| crystal | space group | method | result | lab value |
|---|---|---|---|---|
| O4 Sb1 V1 | C2/c, no. 15 | r²SCAN+rVV10 | ρ_calc 5.12 g/cc; energy above the convex hull of competing phases 87 meV per atom; E_coh 5.24 eV/atom | O4 Sb1 V1 (P42/mnm): density = 5980 kg/m³ |
| Ag1 K2 Sb1 | Cmcm, no. 63 | HSE06 | theoretical bandgap energy 1.7 eV | - |